First-principles data

We ran EAM (force field) on Ag₃AuCu₄Pt₆ (P1) and found that its transverse speed of sound in a polycrystal is 1.844 km/s and its elastic Debye temperature is 255.9 K. We ran PBEsol on Hf₂NiP (P2₁/m) and found that its shortest distance between two atoms is 2.271 Å. We ran optB88-vdW on Zr-site Na (NaZr) (site 1 of 3) in HfN₂Sn₂Zr₃ (P3m1) (1 in 12) and found that its density of states within about 0.4 eV of the Fermi level is 0.458 states/eV per atom. When N-site Ge (GeN) in MoNNa₅O₄ (Cmcm) (1 in 4) is calculated with PBEsol, the net spin moment of the cell is 1 μB and the largest spin moment on one atom is 0.238 μB. We ran HISS on the (110) surface of Si (C2/m) (10.8 Å film, hydrogen-capped) and found that its ionization potential is 5.99 eV. When Al₄Co₃Cu (P4/mmm) is calculated with PBEsol, the volume is 11.6 Å³/atom. We ran r²SCAN+SOC on a (11-20) slab of Ge₃RuSr (P6₃/mmc) (12.3 Å film) and found that its computed band gap is 0.00 eV. When As-site Ir (IrAs) in silver thioarsenate (Ag₃AsS₄) (Pmn2₁) (1 in 4) is calculated with PBE0, the computed widest gap near the Fermi level is 2.018 eV and the computed gap between filled and empty levels is 2.018 eV. When Se-site S (SSe) (site 1 of 2) in SbSc₃Se₂ (C2/c) (1 in 12) is calculated with optB88-vdW, the density of states within about 0.4 eV of the Fermi level is 0.545 states/eV per atom. When a neutral missing Ba atom (VBa) in Ba₂Sr₇ (P-31m) (27-atom cell, Sr-rich) is calculated with PET-OMat-S (machine-learned potential), the formation energy is 0.85 eV. We ran MS0 on S-site Sb (SbS) (site 1 of 3) in Pt₃S₃Se₂Te (P3m1) (1 in 12) and found that its density of states within about 0.4 eV of the Fermi level is 0.198 states/eV per atom. When Al-site vanadium (site 1 of 3) in Al₅W (P6₃22) (1 in 40) is calculated with mBEEF, the density of states within about 0.4 eV of the Fermi level is 0.245 states/eV per atom. We ran MACE-MPA-0 (machine-learned potential) on Zn-site In (InZn) (site 4 of 5) in MgS₄Se₂Zn₅ (Cm) (1 in 10) and found that its substitution energy is 0.73 eV. We ran r²SCAN on a neutral H interstitial in SrCaCu2F8 (I-4) (24-atom cell) and found that its computed widest gap near the Fermi level is 2.669 eV and its computed gap between filled and empty levels is 0.000 eV. We ran PET-OMat-S (machine-learned potential) on Sn-site Cd (CdSn) in PtSc₆Sn₂ (P31m) (1 in 12) and found that its substitution energy is 1.23 eV. We ran LDA on OPRhY (P4/nmm) (remark: doubtful: it includes the strain energy of another functional's geometry) and found that its formation energy is -2.25 eV/atom. When a freestanding sheet of BrCl₂Tl (Cm) (1 layer) is calculated with vdW-DF-cx (remark: doubtful: it includes the strain energy of another functional's geometry), the formation energy is -0.74 eV/atom. When W2Mo3S6Se4 (Cm) is calculated with HSE06+D3(BJ), the computed widest gap near the Fermi level is 1.474 eV and the computed gap between filled and empty levels is 1.474 eV. When a neutral missing In atom (VIn) (site 3 of 4) in In₁₁La₃Pd (P4/mmm) (30-atom cell, from the pure elements) is calculated with BEEF-vdW (remark: doubtful: it includes the strain energy of another functional's geometry), the formation energy is 0.99 eV. We ran r²SCAN on a neutral missing O atom (VO) (site 2 of 3) in Ba₅LiNb₄O₁₅ (R-3m) (25-atom cell, from the pure elements) and found that its formation energy is 5.94 eV. When CuGa₃In (P2₁/m) is calculated with HSEsol, the computed band gap is 0.00 eV. We ran r²SCAN on Pt₂Se₈SnTi (Cm) (remark: doubtful: it includes the strain energy of another functional's geometry) and found that its formation energy is -0.64 eV/atom. When a (1 0 0) slab of InNOZn (Pca2₁) (5.9 Å film) is calculated with SOGGA, the ionization potential is 5.00 eV. We ran PBEsol on a (1 0 0) slab of CuNb₆Ni (I4/mmm) (4.6 Å film) and found that its surface energy is 2.27 J/m2.